Simulation summary

compound & case & functional & length of the shortest adsorbate-to-surface N-Ge bond [Å] & min. d(H···O), H-bond with the adsorbed molecule's N-H as the donor [Å] & maximum adsorption-induced C–N bond length change [Å] & maximum adsorption-induced N–H bond length change [Å] & maximum adsorption-induced C–H bond length change [Å] \\
\hline
HNMe2 adsorbed on bare rutile GeO2(110) & intact molecule, surface coverage 0.93 nm^-2 & r2SCAN+rVV10 & 2.06 & 1.91 & 0.031 & 0.024 & -0.012 \\